First-principles data

r2SCAN run on Pb2PoTe (R-3m), carriers: holes, per-atom: 0.1 finished: r2SCAN superconducting transition temperature at a doping of 0.1 holes per atom = 3.2 K, T_c (anisotropic, r2SCAN, 0.1 holes/atom) = 3.7 K, EPC constant λ at a p-type doping level of 0.1 holes/atom (r2SCAN) = 0.80, ω_log (r2SCAN, 0.1 holes/atom) = 5.9 meV
r2SCAN run on RbAgHfSe3 (Cmcm), carriers: holes, per-atom: 0.1 finished: r2SCAN superconducting transition temperature at a doping of 0.1 holes per atom = 0.7 K, T_c (anisotropic, r2SCAN, 0.1 holes/atom) = 1.2 K, EPC constant λ at a p-type doping level of 0.1 holes/atom (r2SCAN) = 0.48, ω_log (r2SCAN, 0.1 holes/atom) = 7.1 meV
r2SCAN run on AgCuZnSiTe4 (I-4), carriers: holes, per-atom: 0.1 finished: r2SCAN superconducting transition temperature at a doping of 0.1 holes per atom = 0.6 K, T_c (anisotropic, r2SCAN, 0.1 holes/atom) = 0.7 K, EPC constant λ at a p-type doping level of 0.1 holes/atom (r2SCAN) = 0.44, ω_log (r2SCAN, 0.1 holes/atom) = 9.3 meV
r2SCAN run on Cd₃ZnS₄ (P4̄3m), carriers: holes, per-atom: 0.1 finished: r2SCAN superconducting transition temperature at a doping of 0.1 holes per atom = 0.0 K, T_c (anisotropic, r2SCAN, 0.1 holes/atom) = 0.0 K, EPC constant λ at a p-type doping level of 0.1 holes/atom (r2SCAN) = 0.17, ω_log (r2SCAN, 0.1 holes/atom) = 10.0 meV
r2SCAN run on CdGaSbTe (Pmn2₁), carriers: holes, per-atom: 0.1 finished: r2SCAN superconducting transition temperature at a doping of 0.1 holes per atom = 0.2 K, T_c (anisotropic, r2SCAN, 0.1 holes/atom) = 0.2 K, EPC constant λ at a p-type doping level of 0.1 holes/atom (r2SCAN) = 0.38, ω_log (r2SCAN, 0.1 holes/atom) = 8.8 meV
r2SCAN run on Sc₂GeTe₄ (C2/m), carriers: holes, per-atom: 0.1 finished: r2SCAN superconducting transition temperature at a doping of 0.1 holes per atom = 0.7 K, T_c (anisotropic, r2SCAN, 0.1 holes/atom) = 0.7 K, EPC constant λ at a p-type doping level of 0.1 holes/atom (r2SCAN) = 0.45, ω_log (r2SCAN, 0.1 holes/atom) = 9.3 meV
r2SCAN run on MgHg₃Se₄ (I4̄2m), carriers: holes, per-atom: 0.1 finished: r2SCAN superconducting transition temperature at a doping of 0.1 holes per atom = 0.0 K, T_c (anisotropic, r2SCAN, 0.1 holes/atom) = 0.0 K, EPC constant λ at a p-type doping level of 0.1 holes/atom (r2SCAN) = 0.31, ω_log (r2SCAN, 0.1 holes/atom) = 5.3 meV
r2SCAN run on BaMg₅P₄ (P3̄m1), carriers: holes, per-atom: 0.1 finished: r2SCAN superconducting transition temperature at a doping of 0.1 holes per atom = 0.0 K, T_c (anisotropic, r2SCAN, 0.1 holes/atom) = 0.0 K, EPC constant λ at a p-type doping level of 0.1 holes/atom (r2SCAN) = 0.28, ω_log (r2SCAN, 0.1 holes/atom) = 17.2 meV